DFT results

harmonic transition-state theory on RPBE//rev-vdW-DF2 predicts that CH<sub>3</sub>C* → CH<sub>3</sub>* + C* on Al/Ni-terminated NiAl(110) has a log10 of the forward rate constant in s⁻¹ at 200 °C of -3.0, a log10 of the forward rate constant in s⁻¹ at 300 °C of -0.2, a log10 of the forward rate constant in s⁻¹ at 400 °C of 1.8 and a log₁₀(k_−1/s⁻¹), reverse step, per site with θ = 1 for each reacting adsorbate, T = 300 °C of 7.8.
r²SCAN gives an O<sub>2</sub> molecule at an interstitial site in amorphous InGaZnO with an In:Ga:Zn ratio of 2:1:2 (void-adjacent site where it sits as triplet O<sub>2</sub> in charge state 0, neither O bonded to a metal, E<sub>F</sub> at the CBM, relative to O<sub>2</sub> gas) (remark: a learned potential made the glass; not checked against measurements, and a related check on crystals missed; without dispersion; one site in one model) a formation energy of the defect in the 0 charge state of 0.01 eV and a formation energy of the defect in the -1 charge state of -0.17 eV.
harmonic transition-state theory on optB88-vdW//rev-vdW-DF2 predicts that the surface reaction CH2CHC(O)CHCC(ads) + O(ads) → CHCHC(O)CHCC(ads) + OH(ads) on Rh(211) (remark: the same calculation in rev-vdW-DF2 missed its lab check on barriers) has a lg(k<sub>f</sub>/s⁻¹) at 200 °C, site-normalised, unit coverages of 0.4, a lg(k<sub>f</sub>/s⁻¹) at 300 °C, site-normalised, unit coverages of 2.5, a lg(k<sub>f</sub>/s⁻¹) at 400 °C, site-normalised, unit coverages of 4.1 and a log₁₀(k_−1/s⁻¹), reverse step, per site with θ = 1 for each reacting adsorbate, T = 300 °C of 2.3.
harmonic transition-state theory on RPBE//rev-vdW-DF2 predicts that the reaction (CH3)3CNH2* → (CH3)3CNH* + H* on Si-terminated Mo5Si3(110) has a log10 of the forward rate constant in s⁻¹ at 200 °C of 3.4, a log10 of the forward rate constant in s⁻¹ at 300 °C of 5.0, a log10 of the forward rate constant in s⁻¹ at 400 °C of 6.1, a log₁₀(k_−1/s⁻¹), reverse step, per site with θ = 1 for each reacting adsorbate, T = 300 °C of -0.9 and a common logarithm of the reaction probability per molecule striking the surface from the gas at 300 °C of -12.6.
r²SCAN+rVV10//rev-vdW-DF2 predicts that the dissociation of adsorbed CH<sub>2</sub>CHCH<sub>2</sub> into adsorbed CH<sub>2</sub>CHCH and H on Ni(111) (remark: the same calculation in rev-vdW-DF2 missed its lab check) has an E<sub>a</sub> from the adsorbed reactant of 0.59 eV.
optB88-vdW on rev-vdW-DF2 geometries gives an ordered monolayer of the thiol C11H22S (R-SH → RS* + H*, R = undec-10-enyl, H* on a surface anion) on clean (001) surface of monoclinic WO<sub>3</sub> (remark: not checked against measurements; a small difference, which magnifies errors; at one density or more, protons moved, so the layer isn't quite the equation's product) a reaction energy per additional molecule as coverage goes from 1.84 to 3.69 nm⁻² (negative if favourable) of -2.2 eV.
RPBE//rev-vdW-DF2 gives Mo((CH3)3CN)(N(CH3)2)2 adsorbed on Mo/N-terminated β-Mo2N(001) (remark: the same calculation in rev-vdW-DF2 missed its lab check) a formation energy relative to Mo(s), CH<sub>4</sub>(g), NH<sub>3</sub>(g) and H<sub>2</sub>(g) of 8.42 eV.
rev-vdW-DF2 gives the reaction Ta(C<sub>2</sub>H<sub>5</sub>)(CH<sub>3</sub>)<sub>3</sub>Cl* + H* → Ta(CH<sub>3</sub>)<sub>3</sub>Cl* + C<sub>2</sub>H<sub>6</sub>* on Al-terminated Al<sub>3</sub>Ta(110) (remark: this method missed its lab check; a lower minimum lies just before the saddle; only an estimate, as no saddle converged) an activation energy E<sub>a</sub> (reference: reactants adsorbed separately) of 0.53 eV.
ωB97M-V//ωB97X-D3(BJ) predicts that gaseous TeH(tBu) (name: (tert-butyl)hydridotellurium) (remark: not checked against measurements) has a first vertical ionization energy of 8.04 eV, an AIE of 7.98 eV and an AEA (anion consists of loosely bound fragments) of 0.24 eV.
ωB97M-V//ωB97X-D3(BJ) predicts that gaseous SH(NEtMe) (name: (ethylmethylamido)hydridosulfur) has a N 2p character of the vertically ionized orbital of 65 %, a H 1s character of the vertically ionized orbital of 22 %, a C 2p character of the vertically ionized orbital of 5 % and a root-mean-square orbital radius r<sub>rms</sub> of the electron removed by vertical ionization of 1.6 Å.
r²SCAN ΔSCF predicts that P on N's site next to interstitial F in wurtzite GaN in P63mc (charge +1, atom: F with 1 P at 1.68 Å and 1 Ga at 1.94 Å, part of the defect) (remark: such values missed their lab check, which had only other elements) has a F 1s core-level binding energy shift relative to substitutional F on the N site in charge state +2 of -0.10 eV, an initial-state F 1s binding-energy shift with respect to the F_N defect with charge +2 of -0.37 eV and a final-state contribution to the F 1s core-level shift relative to F on the N site in charge state +2 of 0.27 eV.
PBEsol gives wz-Al<sub>0.75</sub>Sc<sub>0.25</sub>N with a cation-site Ga concentration of 16.7% (0% biaxially strained (0001) film, disorder represented by a single Al<sub>28</sub>Sc<sub>12</sub>Ga<sub>8</sub>N<sub>48</sub> SQS, concerted polarization flip through the flat-layered hexagonal structure) (remark: not checked against measurements) a polarisation switching barrier of 293.1 meV per formula unit and an energy of the polarization-reversed state with respect to the starting state, for a fixed dopant arrangement of 4.0 meV per formula unit.
transition-state theory on ωB97M-V//PBE0-D3(BJ) gives the gas-phase reaction Hf(NHEt)(NMe2)3 → Hf(NH2)(NMe2)3 + C2H4 (remark: not checked against measurements) a base-10 logarithm of the high-pressure limiting rate constant (in s⁻¹) at 200 °C of -17.7, a base-10 logarithm of the high-pressure limiting rate constant (in s⁻¹) at 300 °C of -12.3 and a base-10 logarithm of the high-pressure limiting rate constant (in s⁻¹) at 400 °C of -8.4.
LC-ωPBE-D3(BJ)/SMD//B3LYP-D4 gives the aqueous reaction SiF3(N(SiH3)2) + H3PO4 → SiF3(OP(O)(OH)2) + SiH3(NHSiH3) (pure water as a continuum only, non-dissociated solutes at 1 mol/L) (remark: checked against only a few measurements) a Gibbs free energy of reaction at 25 °C of -10.6 kJ mol⁻¹.
rev-vdW-DF2 predicts that the dissociation of adsorbed CH<sub>3</sub>CH<sub>2</sub>CH into adsorbed CH<sub>3</sub>CH<sub>2</sub>C and H on the Ni/Si-terminated NiSi(111) surface (remark: not checked against measurements) has a reaction energy for separately adsorbed reactants and products of 0.03 eV.
r²SCAN on r²SCAN+rVV10 geometries predicts that the reaction Al-O + H2 → Al-H + H-O of one molecule with one Al-O bond in Al<sub>2</sub>O<sub>3</sub> in the amorphous state (one site selected for a low-lying transition state and product, d(Al–O) = 1.83 Å, ∠Al–O–Al = 118° and 148° involving this bond, attacked Al with 5 O neighbors, leaving O with 3 Al) (remark: not checked against measurements; a learned potential made the glass; other bonds change too; the search is unsure in glasses with a metal; includes a lasting rearrangement of the glass) has a pre-reactive complex energy relative to the separated reactants (free molecule and empty glass) of 0.37 eV.
PBEsol gives wurtzite AlN with Zn on 16.7% of the cation sites and Ge on 16.7% of the cation sites (stress-free, one quasi-random Al32Zn8Ge8N48 cell) a c-axis longitudinal speed of sound under open-circuit conditions of 9.35 km s⁻¹.
DLPNO-CCSD(T)/CBS//B3LYP-D4 plus ωB97M-V/SMD solvation with no outer waters and a literature proton hydration energy gives H⁺ release from [Co(NH<sub>3</sub>)<sub>5</sub>(H<sub>2</sub>O)]³⁺ to form [Co(NH<sub>3</sub>)<sub>5</sub>(OH)]²⁺ in aqueous solution (remark: the same calculation in ωB97M-V/SMD missed its lab check; the method's mean absolute error on like measurements is 4.4 log units) a pKa value at 25 °C of 1.7.
HSE06//r²SCAN+rVV10 predicts that the reaction OH(surface) + HCl(g) → Cl(surface) + H2O(g) on hydroxylated wurtzite-structure ZnO(0001) with 5.6 bridging OH per nm², following replacement of 0.9 OH per nm² with Cl (1.08 nm² supercell) (remark: not checked against measurements; a rebuilt layer, which a real surface needn't reach; the polar slab has an unscreened field) has an average ΔE of reaction over the coverage range from zero to the present coverage of -1.23 eV.
r²SCAN with semicore states predicts that a Zn atom (bonded to 4 O at 1.92 to 2.13 Å) (the lower in coupling of 2 such) in amorphous In-Ga-Zn oxide (In:Ga:Zn = 2:1:3) (defect-free, quenched sample 2) (remark: such values missed their lab check; a learned potential made the glass; the sign means little, as η is near 1) has a ⁶⁷Zn C_Q of 26.3 MHz.
harmonic transition-state theory on RPBE//rev-vdW-DF2 predicts that the reaction Co(Me-amd)* + H* → Co* + HMe-amd* on Al/Co-terminated CoAl(110) (HMe-amd: N,N'-dimethylacetamidine, Me-amd: N,N'-dimethylacetamidinate) (remark: may include the slab's own magnetism; the program warned about an electronic state) has a lg(k<sub>f</sub>/s⁻¹) at 200 °C, site-normalised, unit coverages of -0.1, a lg(k<sub>f</sub>/s⁻¹) at 300 °C, site-normalised, unit coverages of 2.3, a lg(k<sub>f</sub>/s⁻¹) at 400 °C, site-normalised, unit coverages of 4.0 and a log₁₀(k_−1/s⁻¹), reverse step, per site with θ = 1 for each reacting adsorbate, T = 300 °C of 8.2.
HSE06 on r²SCAN+rVV10 geometries predicts that polar orthorhombic (Pca21) ZrO2 with Mg on 3.12% of the cation sites and compensating vacancies on 1.56% of the O sites (stress-free, one quasi-random Zr31MgO63 cell, uniform polarization reversal with oxygen crossing the cation planes, through Pbcm) has a calculated band gap (at the transition state) of 4.89 eV.
r²SCAN+rVV10 predicts that the reaction O-H* + HfCl4 → O-HfCl3* + HCl at a full inhibitor layer of ethanol (bound by EtOH + OH* → C2H5O* + H2O; 4.7 per nm²), less one molecule per cell, on amorphous Ta<sub>2</sub>O<sub>5</sub> with 4.7 OH/nm² (surface cell area 1.27 nm²) (remark: one patch of a glass that a learned potential made; the slab has a lower form) has a transition-state Bader charge of the reacting O atom of -1.31 e, a transition-state Bader charge of the reacting H atom of 0.46 e, a transition-state Bader charge of the reacting Hf atom of 2.56 e and a transition-state Bader charge of the reacting Cl atom of -0.50 e.
r²SCAN+rVV10 on rev-vdW-DF2 geometries gives an ordered monolayer of the thiol C11H22S (R-SH → RS* + ½ H2, R = undec-10-enyl) on (110) face of bare molybdenum (molecules packed at 4.77 per nm², 1 to a cell) (remark: not checked against measurements) a monolayer formation energy per molecule from the uncoated substrate and the vapor (negative values favorable) of -3.51 eV and a substrate workfunction (WF) before SAM deposition of 4.76 eV.